r2SCAN+U gives triclinic BaFe(SeO4)2 (P-1) an electric field gradient (EFG) Vzz at selenium nuclei of -0.77 ×10²¹ V/m² and an EFG asymmetry parameter η at the Se site of 0.98.

DFT-r2SCAN gives triclinic K2Al2O(PO4)2 (P-1) a hole effective mass along a direction 10° from [1−11] of 3.5 m_0, a hole effective mass along a direction 16° from [111] of 6.1 m_0 and a hole effective mass mh* at 31° from the (100) normal of 9.3 m_0.

r2SCAN+rVV10 shifted to the HSE06 gap predicts that monoclinic C6H24B2CrN2 (C2/c) has a refractive index extrapolated to infinite wavelength of 1.59, a high-frequency relative permittivity of 2.52, a refractive index at a wavelength of 589 nm of 1.60, a Δn(λ → ∞) of 0.027, a Δn at 589 nm of 0.029 and a Vd of 54.

DFT-r2SCAN predicts that cubic Nb2Co6B (Fm-3m) has a Re εr at 633 nm wavelength of 13 and an imaginary part of the dielectric function at 633 nm of 42.

DFT-r2SCAN predicts that Rh4Si3Sb (Pm) has an electric field gradient (EFG) Vzz at antimony nuclei of -14.8 ×10²¹ V/m², an EFG asymmetry parameter η at the Sb site of 0.23, an absolute value of the nuclear quadrupole coupling constant of antimony of 194 MHz and a highest nuclear quadrupole resonance frequency of antimony of 57.7 MHz.

DFT-r2SCAN predicts that orthorhombic Sm3Ru (Pnma) has a second-order elastic constant C11 of 90.8 GPa, a second-order elastic constant C12 of 43.6 GPa, a second-order elastic constant C13 of 44.5 GPa, a second-order elastic constant C22 of 74.6 GPa, a second-order elastic constant C23 of 37.6 GPa and a second-order elastic constant C33 of 74.8 GPa.

r2SCAN+rVV10 predicts that Sr2PtAs2 (C2/m) has an avg. Bader charge (Sr) of 1.42 e, an avg. Bader charge (Pt) of -0.98 e and an avg. Bader charge (As) of -0.93 e.

r2SCAN+rVV10 gives triclinic BaAg2RuBr8 (P-1) an electron effective mass at 3° from [110] of 4.5 m_0, an electron effective mass at 2° from [1−10] of 14 m_0 and an electron effective mass perpendicular to the ab plane of 19 m_0.